First-principles data

Compound & Case & Functional & Remark & Result \\
\hline
non-crystalline La2Si2O7 & reaction Si-O + HF → Si-F + H-O of one molecule with one Si-O bond, one representative 1.61 Å bond forming angles of 94°, 96° and 145° at O, with 4 O ligands on the attacked Si and 1 Si and 3 La on the leaving O & r2SCAN+rVV10 & this method missed its lab check on reaction energies; a learned potential made the glass; other bonds change too; the search is unsure in glasses with a metal; the attacked bond doesn't fully break & G(products) − G(reactants) at 25 °C with each gas at 1 bar 1.00 eV; G(products) − G(reactants) at 400 °C with each gas at 1 bar 1.60 eV; G(products) − G(reactants) at 900 °C with each gas at 1 bar 2.38 eV \\
non-crystalline WO3 & reaction W-O + H2S → W-SH + H-O of one molecule with one W-O bond, for one representative 2.02 Å W–O bond, attacked W coordinated by 5 O, leaving O by 2 W, W–O–W angle 170° & r2SCAN+rVV10 & this method missed its lab check on reaction energies; a learned potential made the glass; other bonds change too; its cells are open ones, with large voids; the search is unsure in glasses with a metal; the attacked bond doesn't fully break & G(products) − G(reactants) at 25 °C with each gas at 1 bar 0.10 eV; G(products) − G(reactants) at 400 °C with each gas at 1 bar 0.70 eV; G(products) − G(reactants) at 900 °C with each gas at 1 bar 1.44 eV \\
amorphous phosphosilicate with a 1:8 phosphorus-to-silicon atom ratio (represented by Si32P4O74) & reaction P=O + H2 → P(H)-OH of one molecule with one P=O bond, at one 1.46 Å P=O bond of the attacked PO4 unit, selected for low transition-state energy, the doubly bonded O bound to 1 P & r2SCAN+rVV10 & this method missed its lab check on reaction energies; the glass is a bond-switching model & G(products) − G(reactants) at 25 °C with each gas at 1 bar 1.52 eV; G(products) − G(reactants) at 400 °C with each gas at 1 bar 2.00 eV; G(products) − G(reactants) at 900 °C with each gas at 1 bar 2.64 eV \\
non-crystalline GeSe & reaction Ge-Ge + H2S → Ge-SH + H-Ge of one molecule with one Ge-Ge bond, at one representative 2.72 Å bond, attacked Ge coordinated to 2 Se and 1 Ge, leaving Ge coordinated to 2 Se and 2 Ge at 114°, 115° and 127° to that bond & r2SCAN+rVV10 & this method missed its lab check on reaction energies; a learned potential made the glass; other bonds change too; includes a lasting rearrangement of the glass & G(products) − G(reactants) at 25 °C with each gas at 1 bar 1.10 eV; G(products) − G(reactants) at 400 °C with each gas at 1 bar 1.74 eV; G(products) − G(reactants) at 900 °C with each gas at 1 bar 2.55 eV \\
methylated silica glass (SiCOH) with three Si atoms per methyl group (simulation cell Si30C10O55H30) & reaction Si-CH3 + H2S → Si-SH + CH4 of one molecule with one Si-CH3 bond, scission of one 1.84 Å bond chosen for its low-lying transition state, with 3 O and 1 C around the attacked silicon and 3 H and 1 Si around the leaving carbon, whose other bonds lie 109°, 111° and 112° from it & r2SCAN+rVV10 & this method missed its lab check on reaction energies; the glass is a bond-switching model & Gibbs energy of reaction Δ_rG (25 °C, by-product as a free gas, all partial pressures 1 bar) -0.51 eV; Gibbs energy of reaction Δ_rG (400 °C, by-product as a free gas, all partial pressures 1 bar) -0.46 eV; Gibbs energy of reaction Δ_rG (900 °C, by-product as a free gas, all partial pressures 1 bar) -0.38 eV \\
amorphous SiBCN with 8% H (modelled as Si28B24N54C8H10) & reaction Si-C + CH3OH → Si-OCH3 + H-C of one molecule with one Si-C bond, at one 1.93 Å bond picked for a low transition state, with the attacked Si bonded to 3 N and 1 C, and the leaving C to 2 B and 2 Si at angles of 95°, 112° and 129° to the bond & r2SCAN+rVV10 & this method missed its lab check on reaction energies; the glass is a bond-switching model; other bonds change too; this glass's gap and easiest reactions may be those of defects & G(products) − G(reactants) at 25 °C with each gas at 1 bar 0.26 eV; G(products) − G(reactants) at 400 °C with each gas at 1 bar 1.01 eV; G(products) − G(reactants) at 900 °C with each gas at 1 bar 1.98 eV \\